Simulation summary

amorphous Hf15Ti9Te76 oxide by r2SCAN+rVV10 (remark: a learned potential made the glass) -> density 5.902 g/cm³, Young's modulus 57.8 GPa, mean coordination of the cations 4.55, mean bond length 1.990 Å, formation energy -1.69 eV/atom
amorphous Hf78Si9Al5Te8 oxide by r2SCAN+rVV10 (remark: a learned potential made the glass) -> density 8.201 g/cm³, Young's modulus 135 GPa, mean coordination of the cations 5.95, mean bond length 2.061 Å, formation energy -3.41 eV/atom
Se0.48As0.35Ge0.17 glass by r2SCAN+rVV10 (remark: a learned potential made the glass) -> density 4.413 g/cm³, Young's modulus 19.6 GPa, mean coordination 2.70, mean bond length 2.430 Å, formation energy -0.0714 eV/atom
amorphous Fe72Co18B10 by r²SCAN (remark: a learned potential made the glass) -> density 7.687 g/cm³, mean coordination 12.4, mean bond length 2.528 Å, formation energy 0.0683 eV/atom
Ni0.66Si0.27P0.07 glass by r²SCAN (remark: a learned potential made the glass) -> density 7.248 g/cm³, mean coordination 11.4, mean bond length 2.470 Å, formation energy -0.416 eV/atom
amorphous Hf53Al38Ta9 oxide by r2SCAN+rVV10 (remark: a learned potential made the glass) -> density 7.351 g/cm³, Young's modulus 147 GPa, mean coordination of the cations 5.65, mean bond length 2.001 Å, formation energy -3.47 eV/atom
amorphous Zr74N26 by r²SCAN (remark: a learned potential made the glass) -> density 6.427 g/cm³, mean coordination 10.9, mean bond length 2.961 Å, formation energy -0.808 eV/atom
Si0.44Te0.4Ge0.16 glass by r2SCAN+rVV10 (remark: a learned potential made the glass) -> density 4.346 g/cm³, Young's modulus 40.3 GPa, mean coordination 3.20, mean bond length 2.495 Å, formation energy 0.0973 eV/atom
Pb0.5Hf0.26La0.14W0.1Ox glass by r2SCAN+rVV10 (remark: a learned potential made the glass) -> density 8.174 g/cm³, Young's modulus 50.3 GPa, mean coordination of the cations 5.29, mean bond length 2.269 Å, formation energy -2.52 eV/atom
W0.57P0.25Si0.18 glass by r²SCAN (remark: a learned potential made the glass) -> density 12.91 g/cm³, mean coordination 10.4, mean bond length 2.726 Å, formation energy 0.0481 eV/atom
hafnium silicon oxynitride glass (Hf0.64Si0.36O1.217N0.522) by r2SCAN+rVV10 (remark: a learned potential made the glass) -> density 7.353 g/cm³, Young's modulus 140 GPa, mean coordination of the cations 5.31, mean bond length 2.001 Å, formation energy -2.80 eV/atom
Hf0.65Nb0.35Ox glass by r2SCAN+rVV10 (remark: a learned potential made the glass) -> density 7.698 g/cm³, Young's modulus 131 GPa, mean coordination of the cations 6.31, mean bond length 2.068 Å, formation energy -3.40 eV/atom
Te0.33Se0.29Ge0.24P0.14 glass by r2SCAN+rVV10 (remark: a learned potential made the glass) -> density 4.637 g/cm³, Young's modulus 19.4 GPa, mean coordination 2.65, mean bond length 2.487 Å, formation energy -0.0185 eV/atom
amorphous Co56B24Zr20 by r²SCAN (remark: a learned potential made the glass) -> density 7.659 g/cm³, mean coordination 11.6, mean bond length 2.525 Å, formation energy -0.169 eV/atom
hafnium barium oxynitride glass (Hf0.65Ba0.35O0.986N0.443) by r2SCAN+rVV10 (remark: a learned potential made the glass) -> density 7.739 g/cm³, Young's modulus 81.2 GPa, mean coordination of the cations 5.85, mean bond length 2.370 Å, formation energy -2.90 eV/atom
Te0.49Ge0.4In0.11 glass by r2SCAN+rVV10 (remark: a learned potential made the glass) -> density 5.636 g/cm³, Young's modulus 31.0 GPa, mean coordination 3.18, mean bond length 2.760 Å, formation energy -0.0146 eV/atom
TiTeOx glass (Ti:Te = 22:78) by r2SCAN+rVV10 (remark: a learned potential made the glass) -> density 5.287 g/cm³, Young's modulus 50.4 GPa, mean coordination of the cations 4.41, mean bond length 1.950 Å, formation energy -1.57 eV/atom
Co0.88Y0.12 glass by r²SCAN (remark: a learned potential made the glass) -> density 7.964 g/cm³, mean coordination 12.2, mean bond length 2.632 Å, formation energy 0.0385 eV/atom
Se0.52Ge0.32Te0.16 glass by r2SCAN+rVV10 (remark: a learned potential made the glass) -> density 4.459 g/cm³, Young's modulus 16.0 GPa, mean coordination 2.64, mean bond length 2.444 Å, formation energy -0.138 eV/atom
amorphous Si78Ca13P9 oxide by r2SCAN+rVV10 (remark: a learned potential made the glass) -> density 2.415 g/cm³, Young's modulus 63.7 GPa, mean coordination of the cations 4.23, mean bond length 1.742 Å, formation energy -2.96 eV/atom
Bi0.69Nb0.2La0.06Pb0.05Ox glass by r2SCAN+rVV10 (remark: a learned potential made the glass) -> density 7.784 g/cm³, Young's modulus 50.1 GPa, mean coordination of the cations 5.39, mean bond length 2.252 Å, formation energy -1.88 eV/atom
amorphous Ge32Se68 by r2SCAN+rVV10 (remark: a learned potential made the glass) -> density 4.142 g/cm³, Young's modulus 15.6 GPa, mean coordination 2.64, mean bond length 2.380 Å, formation energy -0.193 eV/atom
Zr0.47Al0.31Hf0.11Y0.11Ox glass by r2SCAN+rVV10 (remark: a learned potential made the glass) -> density 5.368 g/cm³, Young's modulus 141 GPa, mean coordination of the cations 5.92, mean bond length 2.075 Å, formation energy -3.56 eV/atom
Ba0.4La0.34Si0.26Ox glass by r2SCAN+rVV10 (remark: a learned potential made the glass) -> density 5.177 g/cm³, Young's modulus 53.4 GPa, mean coordination of the cations 6.00, mean bond length 2.461 Å, formation energy -3.35 eV/atom
hafnium silicon oxynitride glass (Hf0.75Si0.25O0.8N0.8) by r2SCAN+rVV10 (remark: a learned potential made the glass) -> density 8.414 g/cm³, Young's modulus 153 GPa, mean coordination of the cations 5.45, mean bond length 2.056 Å, formation energy -2.50 eV/atom
amorphous Ge89Zn11 oxide by r2SCAN+rVV10 (remark: a learned potential made the glass) -> density 3.776 g/cm³, Young's modulus 44.9 GPa, mean coordination of the cations 4.09, mean bond length 1.779 Å, formation energy -1.69 eV/atom
Si0.41B0.24Al0.18La0.17Ox glass by r2SCAN+rVV10 (remark: a learned potential made the glass) -> density 3.169 g/cm³, Young's modulus 59.4 GPa, mean coordination of the cations 4.31, mean bond length 1.866 Å, formation energy -3.06 eV/atom
amorphous In88Mg12 oxide by r2SCAN+rVV10 (remark: a learned potential made the glass) -> density 6.601 g/cm³, Young's modulus 116 GPa, mean coordination of the cations 5.54, mean bond length 2.151 Å, formation energy -1.89 eV/atom
AlScOx glass (Al:Sc = 83:17) by r2SCAN+rVV10 (remark: a learned potential made the glass) -> density 3.294 g/cm³, Young's modulus 160 GPa, mean coordination of the cations 4.83, mean bond length 1.874 Å, formation energy -3.33 eV/atom
Ni0.51N0.39W0.1 glass by r²SCAN (remark: a learned potential made the glass) -> density 7.534 g/cm³, mean coordination 7.61, mean bond length 2.310 Å, formation energy 0.0954 eV/atom
amorphous Al82Zr18 oxide by r2SCAN+rVV10 (remark: a learned potential made the glass) -> density 3.770 g/cm³, Young's modulus 166 GPa, mean coordination of the cations 5.00, mean bond length 1.892 Å, formation energy -3.31 eV/atom
amorphous Si63Al23Ca14 oxynitride with 17% N by r2SCAN+rVV10 (remark: a learned potential made the glass) -> density 2.720 g/cm³, Young's modulus 106 GPa, mean coordination of the cations 4.36, mean bond length 1.847 Å, formation energy -2.72 eV/atom